DFT results

Compound & Space group & Case & Theory & Remark & Surface energy [J/m²] & expt. \\
\hline
Ta4Rh3 & P6/mmm, #191 & (30-31) slab & r2SCAN meta-GGA & - & 2.65 & - \\
ZrBr2 & P-1, #2 & (1 0 -3) slab & r2SCAN+rVV10 & - & 0.25 & - \\
C49 TiSi2 & Cmcm & (131) surface & r2SCAN meta-GGA & - & 1.64 & - \\
AlCr2VO6 & R3, #146 & (01-12) slab & r2SCAN meta-GGA & - & 1.56 & - \\
spinel Na2MoO4 & - & (2 1 0) slab & r2SCAN meta-GGA & - & 0.62 & - \\
W2Se3S & Pnma, #62 & (0 0 1) slab & r2SCAN meta-GGA & - & 0.04 & - \\
Pd3Pb3Bi4 & R-3, #148 & (3-1-21) slab & r2SCAN+rVV10 & perhaps lowered by a distortion & 0.59 & - \\
KNa3Li2Sb2 & R-3m, #166 & (01-18) slab & r2SCAN+rVV10 & - & 0.48 & - \\
Bi5Ti2Ta15Nb2O54 & P1, #1 & (0 0 1) slab & r2SCAN meta-GGA & - & 0.98 & - \\
CsBaBiTeO6 & F-43m, #216 & (2 1 0) slab & r2SCAN meta-GGA & - & 0.70 & - \\
LaTiN2 & P4/nmm & (001) surface & GGA-PBEsol & - & 1.43 & - \\
Mg2PdTe2 & I-42d & (001) surface & r2SCAN+rVV10 & - & 0.63 & - \\
Sc2Co3Ga & R-3m & (10-17) surface & r2SCAN meta-GGA & - & 1.85 & - \\
Ca2Hf9P12 & C2/m, #12 & (1 3 -3) slab & r2SCAN meta-GGA & - & 0.81 & - \\
YAu3 & Pmmn & (201) surface & r2SCAN meta-GGA & - & 0.95 & - \\
GdAlO3 & Pnma & (301) surface & r2SCAN meta-GGA & perhaps lowered by a distortion & 0.94 & - \\
wurtzite-derived BeCN2 & - & (2 1 0) slab & r2SCAN meta-GGA & may be polar & 1.87 & - \\
Zr6ReZn5 & Cmmm, #65 & (0 1 0) slab & r2SCAN meta-GGA & - & 1.77 & - \\
CuNi4O5 & Pnnm, #58 & (1 3 0) slab & r2SCAN+U & - & 1.10 & - \\
LiMg4Zn2AlTe8 & I-4m2, #119 & (1 1 2) slab & r2SCAN meta-GGA & - & 0.27 & - \\
C & Immm, #71 & (0 1 3) slab & r2SCAN+rVV10 & - & 0.13 & C (graphite, P63/mmc): mean surface energy 0.11 J/m² (powder) \\
HfB2O5 & P21/c, #14 & (0 1 1) slab & r2SCAN meta-GGA & - & 1.13 & - \\
NbFeSn & Pnma & (101) surface & r2SCAN meta-GGA & - & 1.32 & - \\
Mg38TeSe31S6 & P-6, #174 & (11-20) slab & r2SCAN meta-GGA & - & 0.71 & - \\